Simulation summary

## AuScGeTe₃ (Cm), no spin
r2SCAN+rVV10 results
calculated minimum vertical gap between the valence and conduction bands: 0.83 eV

## Cd₆Ti₆TeO₂₀ (P1)
hybrid DFT (HSE06) results
calculated minimum vertical gap between the valence and conduction bands: 3.73 eV
calculated Eg^SOC: 3.69 eV

## (SCl₂)(Br₂) (P2/c)
r2SCAN+rVV10 results
calculated minimum vertical gap between the valence and conduction bands: 1.25 eV

## Cs₃Au₃Sb₂ (R3̄m)
hybrid DFT (HSE06) results
calculated minimum vertical gap between the valence and conduction bands: 1.81 eV

## Mg₂CdMoO₆ (R3)
hybrid DFT (HSE06) results
calculated minimum vertical gap between the valence and conduction bands: 3.69 eV

## NaMgBN₂ (P4/nmm)
hybrid DFT (HSE06) results
calculated minimum vertical gap between the valence and conduction bands: 2.79 eV

## InTeI (P3m1)
hybrid DFT (HSE06) results
calculated minimum vertical gap between the valence and conduction bands: 1.80 eV

## Sr₆CdH₁₂Br₂ (P3̄)
DFT (r2SCAN) results
calculated minimum vertical gap between the valence and conduction bands: 3.74 eV